* Nb₄SbSe₈ [#216]: vdW-DF2 average DOS within approximately ±0.4 eV of the Fermi level 0.672 states/eV per atom
* InGa6As7 [Imm2], Sn substituting for As (site 4 of 4), 1 in 14: MACE-MPA-0 (machine-learned potential) ΔE_sub 1.04 eV
* Al₃B₃N₃Sb₂P [#157]: LDA (remark: doubtful: it includes the strain energy of another functional's geometry) enthalpy of mixing ΔH_mix from the P3m1 end members AlBNP and AlBNSb -5.049 meV per atom
* SrLa₅Ag₆ [#65]: SOGGA average DOS within approximately ±0.4 eV of the Fermi level 0.997 states/eV per atom
* La₂PtZn₃Ga₄ [#115], neutral native Ga interstitial (Gaᵢ), 30-atom host supercell: HSE06 average DOS within approximately ±0.4 eV of the Fermi level 0.277 states/eV per atom
* Mn2AsSb [P-6m2]: PBEsol formation enthalpy -0.07 eV atom⁻¹
* Zr₃Fe [#63], Ru incorporated on the Fe sublattice (Ru_Fe), 1 out of 6: r2SCAN ΔE_sub -1.21 eV
* Cs2CdSnTe4 [I-42m]: PBEsol conduction-band effective mass 0.35 mₑ
* Pt₂Pd₃Cu [#123]: EAM (force field) stiffness matrix element C44 84.58 GPa, Voigt-Reuss-Hill Poisson ratio ν_VRH 0.364, longitudinal wave velocity of the polycrystalline aggregate 4.323 km s⁻¹, transverse sound velocity vt of the polycrystalline aggregate 2.000 km s⁻¹, Debye temperature from elastic constants 276.4 K
* BaCa₂Au₂ [#36], La incorporated on the Ba sublattice (La_Ba), 1 out of 6: LDA average DOS within approximately ±0.4 eV of the Fermi level 0.735 states/eV per atom
* SrLa₄Ag₅, (110) film, with a thickness of about 8 Å: r2SCAN work function φ 2.87 eV
* Ti₂NbMo₅ [#139]: PET-OMAD-S (machine-learned potential) K0 197 GPa